First-principles data

Calculations on Co3NiSi4 [R3] (pressure: 3 GPa) with GFN1-xTB (tight binding) yield a volume of 11.5 Å³ per atom.